{"compound": "N substituting for Si near the interface between HfO2 and Si(001)", "system": "2.1 Å deep in Si, interface 1, top HfO2/Si(001) interface", "method": "HISS", "remark": "one site in one model; shallow levels aren't counted; includes a wider rearrangement of the stack; its depth differs with its charge", "preferred charge state for a Fermi level at the Si valence-band edge [e]": 1, "stable charge state at the Si CBM [e]": -1}
{"compound": "bare, unpassivated (110) InP", "system": "surface In atom (bonded to 3 P, and to Cl of the adsorbate; 0.3 Å below the adsorbate-free surface's top heavy atom) beside reacted Si2Cl6 (split into Cl5Si2 (on P) and Cl (on In)), θ = 0.68 nm⁻²", "method": "r²SCAN on r²SCAN+rVV10 geometries", "remark": "other products may be lower", "Bader charge on In in the ground state [e]": 1.09, "atoms-in-molecules (AIM) charge on In with the core vacancy present and its charge counted [e]": 1.28}
{"compound": "a-In–Ga–Zn–O with cation ratio In:Ga:Zn = 1:3:6", "system": "O atom (bonded to 1 Ga and 3 Zn; 3.12 Å from the defect) at an O vacancy (charge 0; the missing O was bonded to 1 In, 1 Ga and 2 Zn; nearest metals Zn at 1.6 Å, Zn at 1.7 Å, In at 2.2 Å, Ga at 2.4 Å and Zn at 2.8 Å)", "method": "DFT (r2SCAN)", "remark": "such values missed their lab check; a learned potential made the glass", "nuclear quadrupole coupling constant C_Q of ¹⁷O [MHz]": -3.22, "quadrupolar asymmetry parameter ηQ": 0.52}
{"compound": "one silicon atom on free-standing monolayer hexagonal BN with a B monovacancy whose 3 surrounding atoms are replaced by O", "method": "RPBE-D3(0) on r²SCAN+rVV10 geometries", "remark": "r2SCAN+rVV10 missed the one such barrier measured; bonds of the sheet break open; partly strain, at r2SCAN+rVV10's lattice constant", "transition-state energy ETS for penetration (isolated-atom reference) [eV]": 1.29, "penetration TS energy referenced to an adatom on the defect-free sheet [eV]": 1.95}
{"compound": "prereaction complex for the insertion HfI4(g) + SiF2(g) → Hf(SiF2I)I3(g)", "system": "2S+1 = 1", "method": "ωB97X-D3(BJ)", "entropy relative to the separated reactants at 298 K and 1 bar [J/(mol K)]": -144.4, "Hf–F distance for the extra bond between the two reactants [Å]": 2.22, "Mayer bond order for the additional inter-reactant Hf-F bond": 0.32, "sum of Hirshfeld atomic charges Σq over the fragment from reactant 1 [e]": 0.05}
{"compound": "MgZn7Se8", "space_group": "F-43m", "system": "C in an interstitial position (C(i)), ordered alloy", "method": "hybrid DFT (HSE06)", "remark": "a lower state may be missing; this method missed its lab check on levels", "zero-phonon energy for electron capture at a centre of charge +1 [eV]": 1.44, "dFC (electron capture, initial charge state +1) [eV]": 0.50, "average vibrational quantum for electron capture by a centre of charge +1 [meV]": 48, "lower bound on the Huang–Rhys factor S for electron capture in charge state +1": 10.4, "classical NMP barrier (e⁻ capture, initial charge state +1) [eV]": 0.45, "peak emission energy Eem for electron capture at charge +1 (if radiative) [eV]": 0.95}
{"compound": "cubic diamond (C)", "system": "substitutional Pt (Pt(C)), charge -1, spin 3/2, about Td symmetry, nucleus: C with 4 C at 1.54 to 1.56 Å, 2.96 Å from the atom with the most spin, mean of 12 alike", "method": "hybrid DFT (HSE06)", "isotropic HFCC for ¹³C [MHz]": 5.20, "¹³C anisotropic hyperfine parameter b (A∥ = a + 2b) [MHz]": -0.38, "net unpaired spin inside the atomic Voronoi polyhedron [electrons]": 0.019, "site-projected net spin of s character (PAW sphere) [electrons]": 0.002, "l = 1 component of the spin population in the atom's PAW sphere [electrons]": 0.010}
{"compound": "initially bare α-Al2O3(1-102), after adsorbing 6.6 HBr per nm²", "system": "reaction HBr(g) → HBr(surface, split or whole), 1.22 nm² cell", "method": "r²SCAN+rVV10", "remark": "not checked against measurements; a rebuilt layer, which a real surface needn't reach", "ΔEr averaged over coverage from 0 to this value [eV]": -1.73, "coverage-averaged reaction energy, 4.1 nm⁻² → this coverage [eV]": -1.20}